DFT results

In₅GaP₄Sb₂ (space group No. 21)
functional: MACE-MPA-0 (machine-learned potential)
lowest zone-centre optic mode frequency (negative when imaginary): 46.20 1/cm

CaAs₂O₆ (space group No. 12)
functional: PET-MAD-S 1.6 (machine-learned potential)
lowest zone-centre optic mode frequency (negative when imaginary): -169.9 1/cm

Ti₃S₂Se₃Te (space group No. 156), strained +5.4% in shear between [112̄0] and [11̄00]
functional: rVV10
lowest zone-centre optic mode frequency (negative when imaginary): 22.02 1/cm

Ti2Pt2Cu2InAl (space group P-4m2)
functional: PBEsol
lowest zone-centre optic mode frequency (negative when imaginary): 27.82 1/cm

Ti-Nb compound TiNb₅ (space group No. 65)
functional: SevenNet-l3i5 (machine-learned potential)
remark: doubtful: it relaxed to a cell whose proportions differ from the given one's by over 8%
lowest zone-centre optic mode frequency (negative when imaginary): 86.41 1/cm

cadmium mercury zinc sulfide (CdHgZn₂S₄) (space group No. 160)
functional: MACE-MPA-0 (machine-learned potential)
lowest zone-centre optic mode frequency (negative when imaginary): 27.51 1/cm

iron niobium fluoride (FeNbF₆) (space group No. 225)
functional: PBEsol
lowest zone-centre optic mode frequency (negative when imaginary): 36.57 1/cm

SrHg2In2 (space group I4/mmm)
functional: HSE06
lowest zone-centre optic mode frequency (negative when imaginary): 36.21 1/cm

anti-ThCr2Si2-type Gd₂BiO₂, (001) in-plane biaxial strain of +2%, no out-of-plane cell relaxation
functional: PBEsol
lowest zone-centre optic mode frequency (negative when imaginary): 49.77 1/cm

Sr-Pd-Au compound SrPd₂Au₄ (space group No. 139)
functional: PET-MAD-S 1.6 (machine-learned potential)
lowest zone-centre optic mode frequency (negative when imaginary): 41.13 1/cm

Ti₃Ge₅As (space group No. 5)
functional: PET-MAD-S 1.6 (machine-learned potential)
lowest zone-centre optic mode frequency (negative when imaginary): 102.7 1/cm

W₂MoGeC₄ (space group No. 156), under biaxial strain of +1% in the (112̄0) plane
functional: PBEsol
lowest zone-centre optic mode frequency (negative when imaginary): 47.42 1/cm

Rh-Ag-In compound Rh₂AgIn₃ (space group No. 123)
functional: PBEsol
lowest zone-centre optic mode frequency (negative when imaginary): 59.32 1/cm
phonon resistivity ρ_ph perpendicular to c at room temperature: 20.13 μΩ-cm
phonon-limited electrical resistivity ρ_c at room temperature: 15.64 μΩ-cm
electron-phonon coupling parameter: 0.401
electron MFP at room temperature: 8.530 nm

Ga₂AlNP₂ (space group No. 156), under biaxial strain of +2% in the (0001) plane
functional: PBEsol
lowest zone-centre optic mode frequency (negative when imaginary): 72.76 1/cm

Hf2Mn3Ga (space group R-3m)
functional: HSE06
lowest zone-centre optic mode frequency (negative when imaginary): 119.7 1/cm

wurtzite InP, uniaxial [11̄00] strain of +1.5%, laterally clamped
functional: PBEsol
lowest zone-centre optic mode frequency (negative when imaginary): 53.18 1/cm